Calculated properties

We ran PBE0-D3(BJ)/SMD//B3LYP-D4 with no outer waters on the aqueous conversion of [Bi(C2H7NO)(OH)(H2O)3]²⁺ (pentagonal pyramidal, singlet, ligand bound by 1 alcohol OH and 1 amine N, protonated at coordinated alcohol O) to [Bi(C2H6NO)(H2O)5]²⁺ (pentagonal bipyramidal, singlet, ligand bound by 1 alcohol O and 1 amine N) (balanced by liquid water; ligand, in any protonation state: ethanolamine) (remark: not checked against measurements) and found that its change in standard Gibbs free energy at 25 °C is 7.2 kJ/mol.
We ran ωB97M-V/SMD//B3LYP-D4 with 12 explicit outer waters and a learned potential's vibrations on the aqueous conversion of [BaF(H2O)7]⁺ (square antiprismatic, singlet) to [BaF(H2O)8]⁺ (capped square antiprismatic, singlet) (balanced by liquid water) (remark: not checked against measurements; unsure by about 10 kJ/mol) and found that its change in standard Gibbs free energy at 25 °C is 7.0 kJ/mol.
When the aqueous conversion of [La(C2H4NO2)2(H2O)5]⁺ (capped square antiprismatic, singlet, ligand bound by 2 amine N and 2 carboxyl O) to [La(C2H4NO2)2(H2O)6]⁺ (capped square antiprismatic, singlet, ligand bound by 1 amine N and 2 carboxyl O) (balanced by liquid water; ligand, in any protonation state: glycinate) is calculated with ωB97M-V/SMD//B3LYP-D4 with no outer waters (remark: not checked against measurements), the change in standard Gibbs free energy at 25 °C is 15.8 kJ/mol.
When the aqueous conversion of [Cu(C6H15NO3)(H2O)]²⁺ (trigonal bipyramidal, doublet, ligand bound by 3 alcohol OH and 1 amine N, protonated at coordinated alcohol O ×3) to [Cu(C6H15NO3)(H2O)3]²⁺ (octahedral, doublet, ligand bound by 2 alcohol OH and 1 amine N, protonated at alcohol O and coordinated alcohol O ×2) (balanced by liquid water; ligand, in any protonation state: triethanolamine) is calculated with PBE0-D3(BJ)/SMD//B3LYP-D4 with no outer waters (remark: not checked against measurements; a structure keeps a stray imaginary mode), the change in standard Gibbs free energy at 25 °C is 20.2 kJ/mol.